PW6B95-D3(BJ)//ωB97X-D3(BJ) run on gas-phase oxidative addition IrCp + NH3 → IrH(NH2)Cp (remark: the same calculation in ωB97M-V missed its lab check on activation energies; strong spin-orbit coupling is left out) finished: activation enthalpy ΔH‡ at 298 K for the singlet pathway from isolated reactants = -77.8 kJ mol⁻¹
PBE0-D3(BJ)//ωB97X-D3(BJ) run on gas-phase abstraction Rh(EtCp)(chd) + H → Rh(cyclo[CH2CHCHCHCHCH])(EtCp) + H2, chd: 1,3-cyclohexadiene (remark: the same calculation in ωB97M-V missed its lab check on activation energies) finished: ΔH‡(298 K) relative to separated reactants on the doublet surface = -4.5 kJ mol⁻¹
ωB97M-V//ωB97X-D3(BJ) run on the gas-phase addition MoO2Br2 + HBr → MoO(OH)Br3 (remark: not checked against measurements; part of the path wasn't followed, so the barrier may be higher) finished: activation enthalpy ΔH‡ at 298 K for the singlet pathway from isolated reactants = 60.0 kJ mol⁻¹
r2SCAN-D4//ωB97X-D3(BJ) run on SiF4 + CH3CH(CH3)OH → SiF3OCH(CH3)2 + HF (gas-phase protonolysis) (remark: the same calculation in ωB97M-V missed its lab check on activation energies) finished: activation enthalpy ΔH‡ at 298 K for the singlet pathway from isolated reactants = 57.8 kJ mol⁻¹
PBE0-D3(BJ)//ωB97X-D3(BJ) run on gas-phase ligand exchange Ti(N(CH3)2)2Cl2 + Si2H6 → TiH(N(CH3)2)2Cl + SiH3SiH2Cl (remark: not checked against measurements; the saddle lies below the separated products) finished: activation enthalpy ΔH‡ at 298 K for the singlet pathway from isolated reactants = 105.0 kJ mol⁻¹
PBE0-D3(BJ)//ωB97X-D3(BJ) run on gas-phase protolysis TaCp(CO)4 + CH3OH → Ta(CH3O)(CO)4 + CpH (remark: the same calculation in ωB97M-V missed its lab check on activation energies; the saddle lies below the separated products) finished: activation enthalpy ΔH‡ at 298 K for the singlet pathway from isolated reactants = 105.3 kJ mol⁻¹
PW6B95-D3(BJ)//ωB97X-D3(BJ) run on gas-phase addition reaction of WO2Cl2 with GeH4 giving W(GeH3O)(OH)Cl2 (remark: not checked against measurements; strong spin-orbit coupling is left out) finished: activation enthalpy ΔH‡ at 298 K for the singlet pathway from isolated reactants = 200.5 kJ mol⁻¹
ωB97M-V//ωB97X-D3(BJ) run on Nb((CH3)3CN)(N(CH3)2)3 + N2H4 → Nb((CH3)3CNH)(N(CH3)2)3(NH2NH) addition channel in the gas phase (remark: not checked against measurements) finished: activation enthalpy ΔH‡ at 298 K for the singlet pathway from isolated reactants = 70.4 kJ mol⁻¹